Relaxed structures from a DFT study of InAs (F-43m); in biaxial tension in (100)

They can include metastable forms, forms that only their symmetry keeps from distorting, and reference structures, such as a clean host or a free molecule. Many lattices were held, and may come from another functional.

The crystal (InAs), relaxed in r2SCAN with its biaxial tensile strain held at 0.8% and its other strains free:
{"group": "I-4m2", "cell": {"a": 4.355, "c": 6.056}, "sites": [["As", "2d", 0, 0.5, 0.75], ["In", "2a", 0, 0, 0]]}

The crystal (InAs), relaxed in r2SCAN with its biaxial tensile strain held at 2% and its other strains free:
{"group": "I-4m2", "cell": {"a": 4.407, "c": 5.975}, "sites": [["As", "2d", 0, 0.5, 0.75], ["In", "2a", 0, 0, 0]]}

The crystal (InAs), relaxed in r2SCAN with its biaxial tensile strain held at 4% and its other strains free:
{"group": "I-4m2", "cell": {"a": 4.493, "c": 5.832}, "sites": [["As", "2d", 0, 0.5, 0.75], ["In", "2a", 0, 0, 0]]}

The crystal (InAs), relaxed in r2SCAN with its biaxial tensile strain held at 6% and its other strains free:
{"group": "I-4m2", "cell": {"a": 4.58, "c": 5.684}, "sites": [["As", "2d", 0, 0.5, 0.75], ["In", "2a", 0, 0, 0]]}

The crystal (InAs), relaxed in r2SCAN with its biaxial tensile strain held at 8% and its other strains free:
{"group": "I-4m2", "cell": {"a": 4.666, "c": 5.532}, "sites": [["As", "2d", 0, 0.5, 0.75], ["In", "2a", 0, 0, 0]]}

The crystal (InAs), relaxed in r2SCAN with its biaxial tensile strain held at 10% and its other strains free:
{"group": "I-4m2", "cell": {"a": 4.752, "c": 5.372}, "sites": [["As", "2d", 0, 0.5, 0.75], ["In", "2a", 0, 0, 0]]}

The crystal (InAs), relaxed in r2SCAN with its biaxial tensile strain held at 12% and its other strains free:
{"group": "I-4m2", "cell": {"a": 4.839, "c": 5.204}, "sites": [["As", "2d", 0, 0.5, 0.75], ["In", "2a", 0, 0, 0]]}

The crystal (InAs), relaxed in r2SCAN with its biaxial tensile strain held at 14% and its other strains free:
{"group": "I-4m2", "cell": {"a": 4.925, "c": 5.033}, "sites": [["As", "2d", 0, 0.5, 0.75], ["In", "2a", 0, 0, 0]]}

The crystal (InAs), relaxed in r2SCAN with its biaxial tensile strain held at 16% and its other strains free:
{"group": "I-4m2", "cell": {"a": 5.012, "c": 4.863}, "sites": [["As", "2d", 0, 0.5, 0.75], ["In", "2a", 0, 0, 0]]}

The crystal (InAs), relaxed in r2SCAN with its biaxial tensile strain held at 18% and its other strains free:
{"group": "I-4m2", "cell": {"a": 5.098, "c": 4.655}, "sites": [["As", "2d", 0, 0.5, 0.75], ["In", "2a", 0, 0, 0]]}

The crystal (InAs), relaxed in r2SCAN with its biaxial tensile strain held at 22% and its other strains free:
{"group": "I-4m2", "cell": {"a": 5.271, "c": 3.272}, "sites": [["As", "2c", 0, 0.5, 0.25], ["In", "2a", 0, 0, 0]]}

The crystal (InAs), relaxed in r2SCAN with its biaxial tensile strain held at 21% and its other strains free:
{"group": "I-4m2", "cell": {"a": 5.228, "c": 4.264}, "sites": [["As", "2c", 0, 0.5, 0.25], ["In", "2a", 0, 0, 0]]}

The crystal (InAs), relaxed in r2SCAN with its biaxial tensile strain held at 20% and its other strains free:
{"group": "I-4m2", "cell": {"a": 5.185, "c": 4.407}, "sites": [["As", "2d", 0, 0.5, 0.75], ["In", "2a", 0, 0, 0]]}

The crystal (InAs), relaxed in PBEsol with its biaxial tensile strain held at 0.8% and its other strains free:
{"group": "I-4m2", "cell": {"a": 4.338, "c": 6.033}, "sites": [["As", "2d", 0, 0.5, 0.75], ["In", "2a", 0, 0, 0]]}

The crystal (InAs), relaxed in PBEsol with its biaxial tensile strain held at 2% and its other strains free:
{"group": "I-4m2", "cell": {"a": 4.39, "c": 5.949}, "sites": [["As", "2d", 0, 0.5, 0.75], ["In", "2a", 0, 0, 0]]}

The crystal (InAs), relaxed in PBEsol with its biaxial tensile strain held at 4% and its other strains free:
{"group": "I-4m2", "cell": {"a": 4.476, "c": 5.803}, "sites": [["As", "2d", 0, 0.5, 0.75], ["In", "2a", 0, 0, 0]]}

The crystal (InAs), relaxed in PBEsol with its biaxial tensile strain held at 6% and its other strains free:
{"group": "I-4m2", "cell": {"a": 4.562, "c": 5.65}, "sites": [["As", "2d", 0, 0.5, 0.75], ["In", "2a", 0, 0, 0]]}

The crystal (InAs), relaxed in PBEsol with its biaxial tensile strain held at 8% and its other strains free:
{"group": "I-4m2", "cell": {"a": 4.648, "c": 5.491}, "sites": [["As", "2d", 0, 0.5, 0.75], ["In", "2a", 0, 0, 0]]}

The crystal (InAs), relaxed in PBEsol with its biaxial tensile strain held at 10% and its other strains free:
{"group": "I-4m2", "cell": {"a": 4.734, "c": 5.318}, "sites": [["As", "2d", 0, 0.5, 0.75], ["In", "2a", 0, 0, 0]]}

The crystal (InAs), relaxed in PBEsol with its biaxial tensile strain held at 12% and its other strains free:
{"group": "I-4m2", "cell": {"a": 4.82, "c": 5.136}, "sites": [["As", "2d", 0, 0.5, 0.75], ["In", "2a", 0, 0, 0]]}

The crystal (InAs), relaxed in PBEsol with its biaxial tensile strain held at 14% and its other strains free:
{"group": "I-4m2", "cell": {"a": 4.906, "c": 4.93}, "sites": [["As", "2d", 0, 0.5, 0.75], ["In", "2a", 0, 0, 0]]}

The crystal (InAs), relaxed in PBEsol with its biaxial tensile strain held at 18% and its other strains free:
{"group": "I-4m2", "cell": {"a": 5.078, "c": 4.309}, "sites": [["As", "2d", 0, 0.5, 0.75], ["In", "2a", 0, 0, 0]]}

The crystal (InAs), relaxed in PBEsol with its biaxial tensile strain held at 17% and its other strains free:
{"group": "I-4m2", "cell": {"a": 5.035, "c": 4.478}, "sites": [["As", "2d", 0, 0.5, 0.75], ["In", "2a", 0, 0, 0]]}

The crystal (InAs), relaxed in PBEsol with its biaxial tensile strain held at 16% and its other strains free:
{"group": "I-4m2", "cell": {"a": 4.992, "c": 4.653}, "sites": [["As", "2d", 0, 0.5, 0.75], ["In", "2a", 0, 0, 0]]}

The crystal (InAs), relaxed in PBEsol with its biaxial tensile strain held at 15.47% and its other strains free:
{"group": "I-4m2", "cell": {"a": 4.97, "c": 4.737}, "sites": [["As", "2d", 0, 0.5, 0.75], ["In", "2a", 0, 0, 0]]}

The crystal (InAs), relaxed in RPBE with its biaxial tensile strain held at 0.8% and its other strains free:
{"group": "I-4m2", "cell": {"a": 4.458, "c": 6.207}, "sites": [["As", "2d", 0, 0.5, 0.75], ["In", "2a", 0, 0, 0]]}

The crystal (InAs), relaxed in RPBE with its biaxial tensile strain held at 2% and its other strains free:
{"group": "I-4m2", "cell": {"a": 4.511, "c": 6.132}, "sites": [["As", "2d", 0, 0.5, 0.75], ["In", "2a", 0, 0, 0]]}

The crystal (InAs), relaxed in RPBE with its biaxial tensile strain held at 4% and its other strains free:
{"group": "I-4m2", "cell": {"a": 4.6, "c": 6.001}, "sites": [["As", "2d", 0, 0.5, 0.75], ["In", "2a", 0, 0, 0]]}

The crystal (InAs), relaxed in RPBE with its biaxial tensile strain held at 6% and its other strains free:
{"group": "I-4m2", "cell": {"a": 4.688, "c": 5.872}, "sites": [["As", "2d", 0, 0.5, 0.75], ["In", "2a", 0, 0, 0]]}

The crystal (InAs), relaxed in RPBE with its biaxial tensile strain held at 8% and its other strains free:
{"group": "I-4m2", "cell": {"a": 4.777, "c": 5.737}, "sites": [["As", "2d", 0, 0.5, 0.75], ["In", "2a", 0, 0, 0]]}

The crystal (InAs), relaxed in RPBE with its biaxial tensile strain held at 10% and its other strains free:
{"group": "I-4m2", "cell": {"a": 4.865, "c": 5.59}, "sites": [["As", "2d", 0, 0.5, 0.75], ["In", "2a", 0, 0, 0]]}

The crystal (InAs), relaxed in RPBE with its biaxial tensile strain held at 12% and its other strains free:
{"group": "I-4m2", "cell": {"a": 4.954, "c": 5.442}, "sites": [["As", "2d", 0, 0.5, 0.75], ["In", "2a", 0, 0, 0]]}

The crystal (InAs), relaxed in RPBE with its biaxial tensile strain held at 14% and its other strains free:
{"group": "I-4m2", "cell": {"a": 5.042, "c": 5.288}, "sites": [["As", "2d", 0, 0.5, 0.75], ["In", "2a", 0, 0, 0]]}

The crystal (InAs), relaxed in RPBE with its biaxial tensile strain held at 16% and its other strains free:
{"group": "I-4m2", "cell": {"a": 5.131, "c": 5.133}, "sites": [["As", "2d", 0, 0.5, 0.75], ["In", "2a", 0, 0, 0]]}

The crystal (InAs), relaxed in RPBE with its biaxial tensile strain held at 18% and its other strains free:
{"group": "I-4m2", "cell": {"a": 5.219, "c": 4.973}, "sites": [["As", "2d", 0, 0.5, 0.75], ["In", "2a", 0, 0, 0]]}

The crystal (InAs), relaxed in RPBE with its biaxial tensile strain held at 22% and its other strains free:
{"group": "I-4m2", "cell": {"a": 5.396, "c": 3.278}, "sites": [["As", "2c", 0, 0.5, 0.25], ["In", "2a", 0, 0, 0]]}

The crystal (InAs), relaxed in RPBE with its biaxial tensile strain held at 21% and its other strains free:
{"group": "I-4m2", "cell": {"a": 5.352, "c": 4.552}, "sites": [["As", "2d", 0, 0.5, 0.75], ["In", "2a", 0, 0, 0]]}

The crystal (InAs), relaxed in RPBE with its biaxial tensile strain held at 20% and its other strains free:
{"group": "I-4m2", "cell": {"a": 5.308, "c": 4.745}, "sites": [["As", "2d", 0, 0.5, 0.75], ["In", "2a", 0, 0, 0]]}
